DFT results

Task: estimate the HSE06 ΔSCF on r2SCAN+rVV10 geometries result for an N atom (bonded to 2 C and Zr, and to Zr of the surface; one of 2 alike) of intact adsorbed Zr(NMe2)4 on monoclinic ZrO<sub>2</sub>(-111) hydroxylated to 4.5 bridged OH groups/nm² (areal coverage of 0.75 per square nanometer) (remark: its lab check passed, but had no case like this; a bond of the surface opens).
Answer: N 1s BE (vs. E<sub>vac</sub> of the adsorbate-free surface, one-point calibration to experiment) 402.47 eV

Task: estimate the r2SCAN ΔSCF on r2SCAN+rVV10 geometries result for a surface N atom (bonded to H and 2 Si, and to Zr of the adsorbate; 0.8 Å below the adsorbate-free surface's top heavy atom) beside intact adsorbed ZrCl4 on amorphous Si<sub>3</sub>N<sub>4</sub> (F: 4.3 nm⁻², NH: 4.3 nm⁻²) (areal coverage of 0.86 per square nanometer) (remark: its lab check passed, but had no case like this; one small patch, and a learned potential made the glass; the surface is metastable, as it has a lower form).
Answer: N 1s BE (vs. E<sub>vac</sub> of the adsorbate-free surface, one-point calibration to experiment) 403.40 eV, N 1s relative binding energy (substrate line set to zero) 0.58 eV, N 1s initial-state shift vs. the substrate line 0.49 eV and ΔBE_final(N 1s) vs. substrate peak 0.09 eV